1. tetragonal LiAg2SbSe4 [P-42m]: HSE06 cell volume per atom 35.6 Å^3/atom
2. Cu5AgP [P4/mmm]: PBEsol cell volume per atom 13.1 Å^3/atom
3. orthorhombic CsLaAs [Imm2]: PET-OMat-S (machine-learned potential) cell volume per atom 37.0 Å^3/atom
4. cubic Au2Si [Fm-3m]: OFR2 cell volume per atom 17.6 Å^3/atom
5. WRu8 [I4/mmm]: MACE-MPA-0 (machine-learned potential) cell volume per atom 14.3 Å^3/atom
6. CeCoSb2 [P4/nmm], +0.8% biaxial strain in the (110) plane: PET-OMat-S (machine-learned potential) cell volume per atom 23.1 Å^3/atom
7. orthorhombic Mo2TiVO8 [Cmmm]: PET-OMat-S (machine-learned potential) (remark: not the ground state; doubtful: it relaxed to a cell whose proportions differ from the given one's by over 8%) cell volume per atom 11.2 Å^3/atom
8. monoclinic CaMg5Se6 [C2/m]: WC cell volume per atom 21.5 Å^3/atom
9. Na2Li2RhO4 [C2/m]: PBEsol cell volume per atom 11.0 Å^3/atom
10. Fe3CoAl4 [P4/mmm], at 2 GPa: PBEsol cell volume per atom 11.3 Å^3/atom
11. monoclinic Y2Ge2Te7 [C2/m]: r2SCAN (remark: doubtful: it relaxed to a cell whose proportions differ from the given one's by over 8%) cell volume per atom 37.0 Å^3/atom
12. ZrSnPtS6 [P3m1]: PET-MAD-S 1.6+D3(BJ) (machine-learned potential) cell volume per atom 21.2 Å^3/atom